Simulation summary

According to r²SCAN+rVV10, the reaction CH3* + H* → CH4(g) (recombinative desorption) at two bonded surface atoms (Ga-CH3 and N-H) on otherwise clean GaN(10-10), strained by −1.5% in its plane (1.28 nm² cell) has a TS distance between the C and H atoms that become bonded of 1.37 Å, a TS bond length of the Ga–C bond that is cleaved of 2.19 Å, a TS bond length of the N–H bond that is cleaved of 1.46 Å and a lower bound on the imaginary mode frequency at the first-order saddle point of 1514 cm⁻¹.